Simulation summary

Calculations on the aqueous cleavage of the Si-Ge bond of SiH-Ge at a corner of a ten-atom cage cut from silicon and capped with H, as on a (111) face, with Si elsewhere (a cluster model of SiGe) by OH⁻ (microsolvated by 3 additional H2O, c(etchant) = 1 mol/L, direct path without an adduct) with PBE0-D3(BJ)/SMD//B3LYP-D4 (remark: this method missed its lab check) yield a relative Gibbs energy of the pre-reactive complex (25 °C, separated reactants as zero) of 31.2 kJ/mol, a TS1 Gibbs energy at 25 °C referenced to the separated reactants (silicon–oxygen bond formation, silicon–germanium bond cleavage and hydrogen transfer) of 55.1 kJ/mol, an intermediate free energy referenced to the free reactants (bond broken, entering group bonded to the centre, 25 °C) of 14.7 kJ/mol, a Gibbs energy ΔG of transition state 2 (transfer of hydrogen) relative to the infinitely separated reactants at 25 °C of 46.3 kJ/mol and a G_rel of the product complex (25 °C, reference: infinitely separated reactants) of -16.9 kJ/mol.

With ωB97M-V/SMD//B3LYP-D4, we obtain for HF-induced Ge-H cleavage in GeH(GeH₃)₂-H (Ge cluster model, aqueous) (microsolvated by 4 additional H2O, c(etchant) = 1 mol/L, direct path without an adduct) (remark: this method missed its lab check) a relative Gibbs energy of the pre-reactive complex (25 °C, separated reactants as zero) of 26.2 kJ/mol, a ΔG‡ vs. separated reactants (Ge–F formation, Ge–H cleavage, 5 H transfers, 25 °C) of 142.8 kJ/mol and a G_rel of the product complex (25 °C, reference: infinitely separated reactants) of 21.4 kJ/mol.